M-carbon (C)
functional: CHGNet 0.3.0 (machine-learned potential)
remark: without LO-TO splitting
ω$_{max}$(Γ): 1278 1/cm
expt.: C (diamond, Fd-3m): highest zone-centre phonon 1332 cm⁻¹ (single crystal, T2g, Raman)

BeCdHgSe$_{3}$ (Cm)
functional: PET-MAD-S 1.6 (machine-learned potential)
mean atomic volume: 24.5 Å³ per atom